First-principles data

formula  system  method  remark  result
stack of HfO2/SiO2 on Si0.5Ge0.5(001) strained to Si  interface 2, the first interface of SiO2 with HfO2  r²SCAN  one small model of the interface; the alloy is an ordered stand-in; the same calculation in HSE06 missed its lab check  valence band maximum of amorphous SiO₂ relative to that of amorphous HfO₂ -0.23 eV; conduction band minimum of amorphous HfO₂ relative to the conduction band minimum of amorphous SiO₂ -1.69 eV
orthorhombic Pca2₁ Hf₀.₅Zr₀.₅O₂  (001) film, +1% epitaxial strain, one Hf₁₆Zr₁₆O₆₄ SQS supercell  GGA-PBEsol  not checked against measurements  direction-averaged clamped-strain static permittivity 25.4; out-of-plane static dielectric constant at fixed strain 25.5; ε∞ (mean) 5.33; εa at fixed strain (static, long axis) 22.0; κ along b (static, fixed strain) 28.6; low-frequency dielectric constant along [001], the polar axis, at constant strain 25.5
isolated Rh adatom at an Ru-alloyed A-type step edge on Rh(111) (Ru in alternate edge sites)  -  transition-state theory on PBEsol  the same calculation in r2SCAN+rVV10 missed its lab check on barriers; the added element's arrangement is assumed; the prefactor is assumed, and may be tenfold off  kex,down per path (T = 25 °C) 130000 s⁻¹; kex,down per path (T = 100 °C) 3.9e+06 s⁻¹; kex,down per path (T = 250 °C) 1.8e+08 s⁻¹; kex,down per path (T = 400 °C) 1.5e+09 s⁻¹
surface of amorphous InGaZnO₄, initially clean, on which O atoms at an areal density of 1.7 nm⁻² have each been replaced with 2 F  removal of one surface atom as GaF3(g), 1.16 nm² slab cell  rev-vdW-DF2//r2SCAN+rVV10  not checked against measurements; an upper bound; one patch of a glass that a learned potential made  removal energy at the easiest site found, with any ligands taken from the surface 4.24 eV